When a neutral O vacancy in cubic SrVO3 (Pm-3m) is calculated with r2SCAN with the RPA's correction, the energy of a vacancy of O with the RPA's correction is 4.60 eV.

We ran r2SCAN+D4 on the (10-11) surface of Ge3P2Se3 (R3m) (remark: may be polar) and found that its surface energy is 0.27 J/m².

We ran r2SCAN+rVV10 on Li12Cu10Te11 (C2) and found that its shear modulus is 32 GPa and its Young's modulus is 81 GPa.

We ran r2SCAN on Ca4Nb2O9 (P-3c1) and found that its energy of formation is -3.23 eV per atom.

When a (101) slab of orthorhombic Ni$_3$P (Pnma) (spin-restricted) is calculated with r2SCAN+rVV10, the surface energy is 2.20 J/m².

When YZr36Ni11N12 (Pmm2) is calculated with r2SCAN, the net moment is 0.00 μB per atom.

We ran r2SCAN on orthorhombic Ag$_2$CrO$_4$ (Fddd) and found that its shear modulus is 12 GPa and its Young's modulus is 33 GPa.

When monoclinic Y$_2$Sc$_4$WN$_8$ (C2/m) is calculated with r2SCAN, the density is 5.66 g/cm³ and the cohesive energy is 6.42 eV/atom.